Calculated properties

r2SCAN molecular dynamics run on Si(100)-(2×1), with one Cl on each dimer atom, one impact of a neutral 50 eV Ar atom, incident at 75° from the normal, on a line that passes 0.97 Å from Cl 1.9 Å above the top and 0.70 Å from Cl 1.9 Å above the top, slab at 0 K, depths below the host's highest atom, negative above it (remark: one trajectory, not a mean) finished: potential energy change at 118.4 fs = 3.64 eV, potential energy change at 159.4 fs = 3.59 eV
r2SCAN molecular dynamics run on bare W(100) slab, one impact of a neutral 8 eV He atom, normal incidence, impact parameters 1.87 and 1.94 Å to two top-layer W atoms, slab at 0 K, depth measured from the topmost host atom, positive inward (remark: one trajectory, not a mean) finished: potential energy change at 88.5 fs = 0.41 eV
r2SCAN molecular dynamics run on bare Pt(111) slab, one impact of a neutral 14.3 eV Xe atom, incident angle 45° (0° = normal), undeflected path 0.97 Å from one Pt and 1.34 Å from a second, both in the top layer, sample at 0 K, depths referenced to the topmost host atom, negative outward (remark: one trajectory, not a mean) finished: potential energy change at 1.3 fs = -0.07 eV, potential energy change at 16.5 fs = -0.11 eV, potential energy change at 30.6 fs = -0.13 eV, potential energy change at 44.7 fs = -0.02 eV, potential energy change at 59 fs = 0.59 eV, potential energy change at 73.8 fs = 2.08 eV